Calculated properties

Task: estimate the r2SCAN+D3(BJ) result for BaSrZnSi (R3m) (remark: doubtful: it includes the strain energy of another functional's geometry).
Answer: energy of formation -0.38 eV per atom

Task: estimate the DFT-LDA result for Tl₂MgBaCl₆ (R3̄, No. 148).
Answer: energy of formation -1.82 eV per atom

Q: What does DFT (PBEsol) give for GaAl4BAs6 (Cm) (remark: without LO-TO splitting)?
A: The top optical phonon is 585 cm⁻¹.

Task: estimate the LAK result for L21 AlCo₂Nb.
Answer: energy of formation -0.42 eV per atom

Task: estimate the WC result for LaAu2Pb2 (I4/mmm).
Answer: calculated band gap 0.00 eV

Q: What does HSE03 give for AlLiTe₂ (P3m1, No. 156)?
A: The calculated band gap is 1.07 eV.

Q: What does r2SCAN meta-GGA give for AlB₄N₅ (I4̄m2, No. 119)?
A: The lowest optical phonon at the zone centre (negative if imaginary) is 258.0 cm⁻¹, the mean lattice thermal conductivity at 300 K is 242.4 W/(m K), the lattice thermal conductivity across the c axis at 300 K is 296.9 W/(m K) and the mean lattice thermal conductivity at 300 K with a single isotope of each element is 284.2 W/(m K).

Task: estimate the HSE06 hybrid DFT result for Cd4MgZnSe5Te (Cm) (remark: without LO-TO splitting).
Answer: top optical phonon 291 cm⁻¹

Task: estimate the r2SCAN+D3(BJ)-ATM result for foordite (Nb₂SnO₆) ((001) in-plane biaxial strain of -4.5%).
Answer: mean electronic relative permittivity 6.467 and long-wavelength refractive index (mean over directions) 2.543

In the lab, Ta2SrO6 (orthorhombic, Pnma) shows a band gap of 4.4 eV.
Task: estimate the r2SCANh result for Ta₂SrO₆ (P3̄1m, No. 162).
Answer: calculated smallest direct gap 5.763 eV

Experiment gives unstrained Fe0.5Ni0.5 (alloy, Fm-3m) an ordered moment of 2.6 μB (for Fe, neutron diffraction and magnetometry).
Q: What does HSE06 hybrid DFT give for L10 NiFe (P4/mmm) (+2.4% shear strain between [001] and [100]) (remark: doubtful: it relaxed to a cell whose proportions differ from the given one's by over 8%)?
A: The density of states within about 0.2 eV of the Fermi level is 0.272 states/eV per atom, the spin polarisation near the Fermi level is -21.50 %, the largest spin moment on one atom is 3.425 μB, the energy relative to the unstrained cell is 1.706 meV/atom and the shear stress is 1.965 GPa.

Task: estimate the TM result for Ru₂O₅ (C2/m, No. 12).
Answer: energy of formation -0.81 eV per atom

In experiments on CaI2 (P-3m1), the band gap is 6.0 eV.
Task: estimate the DFT-LDA result for CaI₂ (P4₂/mnm, No. 136).
Answer: calculated band gap 2.98 eV

Task: estimate the AFQMC result for CsHO (Cmc2₁, No. 36).
Answer: cohesive energy 3.410 eV/atom

Task: estimate the BEEF-vdW result for CuNiC₄N₄ (Cmcm, No. 63) (remark: doubtful: it relaxed to a cell whose proportions differ from the given one's by over 8%).
Answer: mean electron mass 1.55 electron masses

Task: estimate the HSE06 hybrid DFT result for HgPbTeSe (Cm, No. 8).
Answer: calculated band gap 1.26 eV

Task: estimate the HSE06 hybrid DFT result for PbSWO₆ (P3, No. 143).
Answer: bulk modulus 39 GPa

Task: estimate the CAM-B3LYP result for Sr2HfO4 (Pbam).
Answer: calculated band gap 8.12 eV

Task: estimate the GFN1-xTB (tight binding) result for Ag2TeI4 (I4/m) (+1.6% biaxial strain in the (100) plane) (remark: without LO-TO splitting).
Answer: top optical phonon 170 cm⁻¹

In the lab, Ni5Zr (AuBe5 type, F-43m) shows a band gap of 0 eV (a metal, no gap).
Task: estimate the HISS result for Ni₅Zr (Cmmm, No. 65).
Answer: calculated band gap 0.00 eV

Q: What does rSCAN give for AlPd₂La (R3̄m, No. 166)?
A: The volume is 20.9 Å³ per atom.

Task: estimate the PET-OMAD-S (machine-learned potential) result for Pt2Mo-type MoNi2 (Immm) (-3% biaxial strain in the (001) plane).
Answer: volume 11.5 Å³ per atom

Q: What does PBEsol+DMFT give for Nb₂CuSb₃ (P4̄m2, No. 115) (uniaxially strained by +1.5% along [001])?
A: The calculated band gap is 0.00 eV.

Q: What does HSE06 hybrid DFT give for Sr2NF (Fd-3m)?
A: The energy of formation is -1.88 eV per atom.